MACE-MPA-0 (machine-learned potential) gives Zr2Ti2Ag [Cmme] (2 + 2 superlattice) (remark: doubtful: it relaxed to a cell whose proportions differ from the given one's by over 8%) a bulk modulus B of 100 GPa.
HSE06+BSE gives B2AsP [P-4m2] (2 + 2 superlattice) an optical transition energy (median) of 5.978 eV.